| formula | case | theory | remark | result |
|---|---|---|---|---|
| clean m-HfO2(001) | surface O atom (bonded to 2 Hf, and to Mo of the adsorbate; 0.3 Å below the adsorbate-free surface's top heavy atom) beside intact adsorbed MoF6, θ = 0.95 nm⁻² | r2SCAN ΔSCF on r2SCAN+rVV10 geometries | its lab check passed, but had no case like this; the surface is metastable, as it has a lower form; partly dissociated, with a bond stretched by over 18%; at best metastable, as a reacted form is lower; a bond of the surface opens; less sure, as electrons probably drifted into a level that the hole pulls down | O 1s binding energy (referenced to the vacuum level of the adsorbate-free surface, calibrated to one measured line) 537.37 eV; O 1s chemical shift referenced to the substrate's own O 1s line 1.32 eV; ΔBE_final(O 1s) vs. substrate peak -0.14 eV |
| hydroxylated wurtzite ZnO(0001), with 5.6 bridging OH per nm² | surface O atom (bonded to Zn, and to Si of the adsorbate; accepting an H bond from O; 0.6 Å above the adsorbate-free surface's top heavy atom) beside reacted SiH4 (split into SiH3 (on O) and H (on Zn)), coverage 0.92 per nm² | HSE06 ΔSCF on r2SCAN+rVV10 geometries | its lab check passed, but had no case like this; the slab has an unscreened polarization field; the slab's own field lowers the top's lines by roughly 0.2 eV against the substrate's; other products may be lower | O 1s binding energy (referenced to the vacuum level of the adsorbate-free surface, calibrated to one measured line) 533.37 eV; O 1s chemical shift referenced to the substrate's own O 1s line 0.26 eV |
| Ru(0001) with 1 ML of H in fcc sites | O atom (in a molecule with no bond to the surface; bonded to C and Al) of intact adsorbed AlMe2(OiPr), θ = 0.99 nm⁻² | r2SCAN ΔSCF on r2SCAN+rVV10 geometries | its lab check passed, but had no case like this; at best metastable, as a reacted form is lower | O 1s core-level binding energy relative to EF (calibrated against one experimental peak) 530.37 eV |
| bare a-Al2O3 surface | surface O atom (bonded to 2 Al, and to In of the adsorbate; 0.2 Å below the adsorbate-free surface's top heavy atom) beside reacted InMe3 (split into C2H6In (on O) and CH3 (on Al)), θ = 0.90 nm⁻² | r2SCAN ΔSCF on r2SCAN+rVV10 geometries | its lab check passed, but had no case like this; one small patch, and a learned potential made the glass; other products may be lower | O 1s binding energy (referenced to the vacuum level of the adsorbate-free surface, calibrated to one measured line) 536.46 eV; O 1s chemical shift referenced to the substrate's own O 1s line -0.41 eV; O 1s initial-state shift vs. the substrate line -0.16 eV; ΔBE_final(O 1s) vs. substrate peak -0.25 eV |